[r2SCAN+rVV10] V2NpK3Se6 (C2/m, #12): density of states at the Fermi energy = 0.61 per eV per atom
[r2SCAN meta-GGA] Ag5TeSe4 (P-1, #2): density of states at the Fermi energy = 0.12 per eV per atom
[r2SCAN meta-GGA] SnTiCu2 (P4/mmm, #123): density of states at the Fermi energy = 0.42 per eV per atom
[r2SCAN+rVV10] MnTeSe4 (C2/m, #12): density of states at the Fermi energy = 0.24 per eV per atom
[r2SCAN meta-GGA] VTiCP (P-6m2, #187): density of states at the Fermi energy = 0.33 per eV per atom
[r2SCAN meta-GGA] SrRh6GeSb3 (P-6m2): density of states at the Fermi energy = 0.44 per eV per atom
[r2SCAN meta-GGA] AlCu2IrSc4 (R-3m, #166): density of states at the Fermi energy = 0.56 per eV per atom
[r2SCAN meta-GGA] Mg3ScY2 (P4/mmm, #123): density of states at the Fermi energy = 0.93 per eV per atom